Within rev-vdW-DF2, a 2D form of PbSnSe₃ [P3m1, #156] (3 layers) is found to have a ⟨dNN⟩ of 2.803 Å, a thickness d from the bottommost to the topmost atom of 26.99 Å and an avg. interlayer spacing of 9.895 Å.

The (001) surface plane of FeB-type TiB (9.0 Å film) was studied in LDA, where its ⟨dNN⟩ equals 1.997 Å, its film thickness (nucleus to nucleus) equals 7.889 Å and its shortest interatomic distance equals 1.724 Å.

Within PBEsol, the (100) surface of FeCo4 [C2/m] (3.6 Å film) is found to have a ⟨dNN⟩ of 2.363 Å, a film thickness (nucleus to nucleus) of 2.610 Å and a shortest interatomic distance of 2.353 Å.

The (010) surface plane of AgAu₂ [Immm, #71] (6.1 Å film) was studied in PBEsol, where its ⟨dNN⟩ equals 2.846 Å, its film thickness (nucleus to nucleus) equals 4.042 Å and its shortest interatomic distance equals 2.843 Å.

Within PBE, the (112̄0) surface plane of Sn₄PbS₃Te₂ [R3m, #160] (8.6 Å film) is found to have a ⟨dNN⟩ of 2.767 Å, a film thickness (nucleus to nucleus) of 7.001 Å and a shortest interatomic distance of 2.624 Å.

The (110) surface of W [Im-3m] (11.2 Å film) was studied in PBEsol, where its ⟨dNN⟩ equals 2.679 Å, its film thickness (nucleus to nucleus) equals 8.766 Å and its shortest interatomic distance equals 2.666 Å.

Within PBE, the (100) surface of NbNi3 [Pmmn] (6.4 Å film) is found to have a ⟨dNN⟩ of 2.511 Å, a film thickness (nucleus to nucleus) of 4.224 Å and a shortest interatomic distance of 2.451 Å.

Within PBE+D3(BJ), a 2D form of In₅GaSe₆ [Cm, #8] (2 layers) is found to have a ⟨dNN⟩ of 2.598 Å, a thickness d from the bottommost to the topmost atom of 13.55 Å and an avg. interlayer spacing of 8.264 Å.